LiSr<sub>3</sub>NbN<sub>4</sub> (Pnna, orthorhombic) | r²SCAN | total magnetic moment per atom 0.00 μB per atom